First-principles data

r2SCAN gives Zn4Au5Ni in P4/mmm an electronic density of states N(EF) with SO coupling of 0.33 per eV per atom.